With r2SCAN meta-GGA, we obtain for an O atom (bonded to 2 In and 2 Zn; 3.21 Å from the defect) at interstitial H (charge -1; as H on metal; nearest metals Zn at 1.7 Å, In at 2.0 Å, Ga at 2.7 Å, In at 3.2 Å and In at 3.3 Å) in amorphous In-Ga-Zn-O (In:Ga:Zn = 2:1:1) (remark: such values missed their lab check; a learned potential made the glass; usually not the lowest form at this charge) a quadrupole coupling C_Q of ¹⁷O of -1.80 MHz and a field-gradient asymmetry η of 0.43. With r2SCAN meta-GGA, we obtain for an O atom (bonded to 1 In and 3 Zn at 1.92 to 2.27 Å) in amorphous InGaZnO4 of low density (4.75 g/cm³) (defect-free, quenched sample 4) (remark: such values missed their lab check; a learned potential made the glass) a quadrupole coupling C_Q of ¹⁷O of -0.60 MHz and a field-gradient asymmetry η of 0.66. With HSE06 on r2SCAN geometries, we obtain for an O atom (bonded to 3 In and 1 Ga at 2.08 to 2.14 Å) in In-Ga-O in the amorphous phase (In:Ga at. ratio 3:1) (undefected host, quenched structure no. 2) (remark: such values missed their lab check; a learned potential made the glass) a quadrupole coupling C_Q of ¹⁷O of -2.21 MHz. Calculations on an O atom (bonded to 3 In at 2.05 to 2.19 Å) in amorphous In2O3 (a-In2O3) (undefected host, quenched structure no. 2) with LAK on r2SCAN geometries (remark: such values missed their lab check; a learned potential made the glass) yield a quadrupole coupling C_Q of ¹⁷O of 2.79 MHz. Calculations on an O atom (bonded to 2 In and 2 Ga; 3.04 Å from the defect) at interstitial H (charge +1; as a hydroxyl; nearest metals In at 2.6 Å, Zn at 2.7 Å, In at 2.7 Å, Ga at 2.7 Å and In at 2.8 Å) in amorphous In-Ga-Zn oxide (In:Ga:Zn = 3:1:1) with r2SCAN meta-GGA (remark: such values missed their lab check; a learned potential made the glass) yield a quadrupole coupling C_Q of ¹⁷O of -2.26 MHz and a field-gradient asymmetry η of 0.52. With HSE06 on r2SCAN geometries, we obtain for an O atom (bonded to 2 In and 2 Zn; 2.71 Å from the defect) at interstitial H (charge -1; as a hydroxyl; nearest metals Zn at 2.3 Å, Zn at 2.4 Å, Zn at 2.4 Å, Zn at 2.5 Å and In at 2.8 Å) in In-Zn-O in the amorphous phase (In:Zn at. ratio 1:5) (remark: such values missed their lab check; a learned potential made the glass; it may ionize in a larger cell; metals trap two of the electrons, and in HSE06 such forms are almost never as stable as charge +1) a quadrupole coupling C_Q of ¹⁷O of -2.00 MHz. Calculations on an O atom (bonded to 1 Ga and 2 Zn at 1.85 to 1.97 Å) in amorphous In-Ga-Zn-O (In:Ga:Zn = 1:1:2) (undefected host, quenched structure no. 1) with r2SCAN with semicore states (remark: such values missed their lab check; a learned potential made the glass; the sign means little, as η is near 1) yield a quadrupole coupling C_Q of ¹⁷O of 4.10 MHz. With r2SCAN meta-GGA, we obtain for an O atom (neighbours Ga at 1.85 Å (which has 4 O), Zn at 2.01 Å (4 O), Zn at 2.04 Å (3 O), Zn at 2.29 Å (4 O); 3.11 Å from the defect) at an O vacancy (charge 0; the missing O was bonded to 1 In and 2 Zn; nearest metals Zn at 1.6 Å, Zn at 1.7 Å, In at 1.9 Å, Zn at 3.0 Å and Zn at 3.0 Å) in amorphous In-Ga-Zn oxide (In:Ga:Zn = 1:3:6) (remark: such values missed their lab check; a learned potential made the glass) a quadrupole coupling C_Q of ¹⁷O of 3.02 MHz and a field-gradient asymmetry η of 0.77. With r2SCAN meta-GGA, we obtain for an O atom (bonded to 2 In and 1 Zn; to 3 In and 1 Zn without the defect; 2.69 Å from the defect) at interstitial H (charge -1; as a hydroxyl; nearest metals Zn at 2.3 Å, Zn at 2.5 Å, Zn at 2.7 Å, In at 2.7 Å and In at 2.8 Å) in amorphous In-Ga-Zn-O (In:Ga:Zn = 4:2:3) (remark: such values missed their lab check; a learned potential made the glass; it may ionize in a larger cell; metals trap two of the electrons, and in HSE06 such forms are almost never as stable as charge +1) a quadrupole coupling C_Q of ¹⁷O of 2.31 MHz and a field-gradient asymmetry η of 0.47. Calculations on an O atom (neighbours Zn at 2.01 Å (which has 4 O), In at 2.12 Å (3 O), In at 2.16 Å (5 O), In at 2.34 Å (6 O); 2.65 Å from the defect) at an O vacancy holding two H (charge 0; as two H on metals; the missing O was bonded to 3 In and 1 Ga; nearest metals Ga at 1.9 Å, In at 2.3 Å, In at 2.3 Å, In at 2.4 Å and In at 3.5 Å) in amorphous In-Ga-Zn-O (In:Ga:Zn = 5:1:3) with r2SCAN meta-GGA (remark: such values missed their lab check; a learned potential made the glass) yield a quadrupole coupling C_Q of ¹⁷O of 3.27 MHz and a field-gradient asymmetry η of 0.03. With LAK on r2SCAN geometries, we obtain for an O atom (bonded to 1 In and 2 Ga; 2.70 Å from the defect) at an O vacancy holding two H (charge +2; as one H on metal and a hydroxyl; the missing O was bonded to 2 In and 1 Ga; nearest metals Ga at 1.9 Å, In at 2.3 Å, In at 2.3 Å, Ga at 3.6 Å and In at 3.7 Å) in In-Ga-O in the amorphous phase (In:Ga at. ratio 1:1) (remark: such values missed their lab check; a learned potential made the glass) a quadrupole coupling C_Q of ¹⁷O of 5.52 MHz. Calculations on an O atom (bonded to 1 In, 1 Ga and 2 Zn at 1.90 to 2.48 Å) in amorphous In-Ga-Zn-O (In:Ga:Zn = 3:1:2) (undefected host, quenched structure no. 5) with LAK on r2SCAN geometries (remark: such values missed their lab check; a learned potential made the glass) yield a quadrupole coupling C_Q of ¹⁷O of 3.27 MHz. Calculations on an O atom (bonded to 2 In and 1 Ga at 1.89 to 2.18 Å) in amorphous In-Ga-Zn-O (In:Ga:Zn = 1:2:1) (undefected host, quenched structure no. 2) with HSE06 on r2SCAN geometries (remark: such values missed their lab check; a learned potential made the glass) yield a quadrupole coupling C_Q of ¹⁷O of 6.27 MHz. With HSE06 on r2SCAN geometries, we obtain for an O atom (bonded to 1 In and 3 Zn; 3.35 Å from the defect) at interstitial H (charge +1; as a hydroxyl; nearest metals Zn at 2.3 Å, Zn at 2.3 Å, Zn at 2.7 Å, Zn at 2.7 Å and Ga at 2.8 Å) in amorphous In-Ga-Zn-O (In:Ga:Zn = 2:1:3) (remark: such values missed their lab check; a learned potential made the glass) a quadrupole coupling C_Q of ¹⁷O of -2.97 MHz. With r2SCAN meta-GGA, we obtain for an O atom (bonded to 2 In and 2 Ga at 1.91 to 2.18 Å) in amorphous In-Ga-Zn-O (In:Ga:Zn = 1:3:2) (undefected host, quenched structure no. 5) (remark: such values missed their lab check; a learned potential made the glass) a quadrupole coupling C_Q of ¹⁷O of -0.74 MHz and a field-gradient asymmetry η of 0.73. With r2SCAN meta-GGA, we obtain for an O atom (bonded to 2 In and 1 Zn; 3.90 Å from the defect) at interstitial H (charge -1; as H on metal; nearest metals Ga at 1.7 Å, Ga at 1.8 Å, In at 2.7 Å, Zn at 3.0 Å and Ga at 3.3 Å) in amorphous In-Ga-Zn-O (In:Ga:Zn = 2:1:2) (remark: such values missed their lab check; a learned potential made the glass; usually not the lowest form at this charge) a quadrupole coupling C_Q of ¹⁷O of -4.70 MHz and a field-gradient asymmetry η of 0.79.